Q: What does r2SCAN+rVV10 with independent particles and HSE06's gap, at 589 nm give for GeSeS in Pmm2 (gap: HSE06, wavelength: 589, thickness: 500)?
A: The refractive index n (λ = 589 nm) is 2.69 and the double refraction for 589 nm light is 0.417.

Task: estimate the r2SCAN+rVV10 with independent particles and HSE06's gap, at 589 nm result for NaAgHgO2 in Cc (gap: HSE06, wavelength: 589, thickness: 500).
Answer: refractive index n (λ = 589 nm) 2.64 and double refraction for 589 nm light 0.720